Computed values

We ran PBEsol on HSE06 geometries on an O vacancy (charge 0; 3.5 Å into the monoclinic HfO2 from the interface; nearest its centre are Hf at 2.0 Å, Hf at 2.0 Å and Hf at 2.1 Å) in a stack of monoclinic HfO₂(001) slab supported on non-crystalline SiO₂ (remark: atoms' shifts narrowly missed their lab check; one small model of the interface) and found that its defect-induced O 1s BE shift in the initial-state approximation (one atom, 3.6 Å from the defect center) is 0.04 eV and its initial-state contribution to the defect-induced Hf 4f binding-energy shift ΔEB, averaged over 2 atoms at a distance of 3.7 Å from the defect center is 0.02 eV.
We ran PBEsol on HSE06 geometries on an O vacancy with added N (charge +4; spin moment 1 μB; 6.9 Å into the amorphous In3GaZn2O8 from the interface; nearest its centre are N at 0.0 Å, O at 1.3 Å and O at 1.4 Å) in a stack of amorphous Al₂O₃ film on amorphous In₃GaZn₂O₈ (remark: atoms' shifts narrowly missed their lab check; one small model of the interface; includes a wider rearrangement of the stack; an unsure alignment; atoms move off their sites) and found that its defect-induced O 1s BE shift in the initial-state approximation (one atom, 1.3 Å from the defect center) is 2.42 eV, its defect-induced O 1s BE shift in the initial-state approximation (one atom, 1.4 Å from the defect center) is 3.02 eV, its defect-induced Zn 2p BE shift in the initial-state approximation (one atom, 2.0 Å from the defect center) is 0.92 eV, its initial-state ΔBE(In 3d) due to the defect (single atom, lower ΔBE of 2 site types 2.9 Å from defect center) is 0.70 eV, its defect-induced initial-state In 3d binding-energy shift for one atom 2.9 Å from the defect center (higher-valued of 2 site types at that distance) is 1.01 eV and its defect-induced O 1s BE shift in the initial-state approximation (one atom, 2.9 Å from the defect center) is 0.20 eV.